First-principles data

1. amorphous InGaZnO_x (In/Ga/Zn molar ratio 3/2/1), In atom (bonded to 6 O; 3.45 Å from the defect) at an O vacancy (charge +2; the missing O was bonded to 1 In, 1 Ga and 2 Zn; nearest metals Ga at 2.3 Å, Zn at 2.3 Å, Zn at 2.5 Å, In at 2.6 Å and Zn at 3.1 Å): r2SCAN (remark: such values missed their lab check, which had only other elements; a learned potential made the glass) QCC C_Q for In-115 168 MHz, electric field gradient asymmetry parameter 0.73
2. amorphous InGaZnO_x (In/Ga/Zn molar ratio 10/1/1), In atom (bonded to 6 O; 3.53 Å from the defect) at interstitial H (charge -1; as a hydroxyl; nearest metals Zn at 2.5 Å, In at 2.6 Å, In at 2.8 Å, In at 2.9 Å and In at 3.3 Å): r2SCAN (remark: such values missed their lab check, which had only other elements; a learned potential made the glass; it may ionize in a larger cell; metals trap two of the electrons, and in HSE06 such forms are almost never as stable as charge +1) QCC C_Q for In-115 289 MHz, electric field gradient asymmetry parameter 0.31